DFT results

AuAgSn4 (P2/m) by r²SCAN => formation enthalpy 0.05 eV/atom
chalcopyrite CuGaS2 by r²SCAN => formation enthalpy -0.72 eV/atom
Li2HgPbTe4 (I-42m) by optB86b-vdW (remark: doubtful: it includes the strain energy of another functional's geometry) => formation enthalpy -0.37 eV/atom
MgPb2SnSe4 (C2/m) by PET-OMat-S (machine-learned potential) => formation enthalpy -0.67 eV/atom
Ga3NPSb (P3m1) by LDA => formation enthalpy -0.09 eV/atom
SrCaPtCu (F-43m) by r²SCAN => formation enthalpy -0.43 eV/atom
TaW2Ru (Pm) by HSE06 => formation enthalpy -0.01 eV/atom
Ti4InC2P (P-6m2) by r²SCAN => formation enthalpy -0.99 eV/atom
Ba2SrO3 (Immm) by r²SCAN => formation enthalpy -2.81 eV/atom
ZnLi2SiS4 (Pmn21) by SevenNet-l3i5 (machine-learned potential) => formation enthalpy -1.02 eV/atom
VZr2Se5S (Cm) by r2SCAN+D3(BJ) => formation enthalpy -1.32 eV/atom
Hf2C (Fd-3m) by HSE06 (remark: doubtful: it includes the strain energy of another functional's geometry) => formation enthalpy -0.81 eV/atom
Pb2ZnS3 (Immm) by mBEEF (remark: doubtful: it includes the strain energy of another functional's geometry) => formation enthalpy -0.47 eV/atom
LuSi2NbO8 (I-4) by r2SCAN+rVV10 => formation enthalpy -3.18 eV/atom
CrIr5 (Cmmm) by LDA (remark: doubtful: it includes the strain energy of another functional's geometry) => formation enthalpy -0.11 eV/atom
Fe4Al3Si (P4/mmm) by LDA (remark: doubtful: it includes the strain energy of another functional's geometry) => formation enthalpy -0.55 eV/atom
WNiSi2 (Cm) by RPA@r2SCAN => formation enthalpy -0.08 eV/atom
RbCd2BO3BrCl (R3) by AM05 => formation enthalpy -1.64 eV/atom
Sr2Al3Ge (R-3m) by PBEsol => formation enthalpy -0.36 eV/atom
MgCd3Te4 (P3m1) by PBEsol => formation enthalpy -0.49 eV/atom
Ca3AsIBr2 (P4/mmm) by PBEsol => formation enthalpy -1.78 eV/atom
Au3Rh (Pm-3m) by r²SCAN => formation enthalpy 0.16 eV/atom
Pb2CuAuO4 (P4/mmm) by optB86b-vdW (remark: doubtful: it includes the strain energy of another functional's geometry) => formation enthalpy -0.82 eV/atom
Mo2IrNi (Pmmm) by LDA => formation enthalpy -0.17 eV/atom